DFT results

According to DFT-LDA, trigonal FeMn₂SSe₂ (P3m1, No. 156) (remark: doubtful: it includes the strain energy of another functional's geometry) has an E_f of -0.14 eV atom⁻¹.